First-principles data

- tetragonal ordered MgSn<sub>0.5</sub>Si<sub>0.5</sub>N<sub>2</sub> (space group No. 82): RPA@r2SCAN energy per atom referenced to the I-42m atomic arrangement -26.45 meV/atom
- Cu2CdGeTe4 (space group P1): DFT (LDA) (remark: doubtful: it includes the strain energy of another functional's geometry) energy per atom referenced to the I-42m atomic arrangement 51.26 meV/atom
- orthorhombic Cu<sub>3</sub>SbSe<sub>4</sub> (space group No. 38): PET-OMat-S (machine-learned potential) energy per atom referenced to the I-42m atomic arrangement 34.40 meV/atom
- orthorhombic AgCuAl<sub>2</sub>Se<sub>4</sub> (space group No. 25): DFT-HSE06 energy per atom referenced to the I-42m atomic arrangement -0.821 meV/atom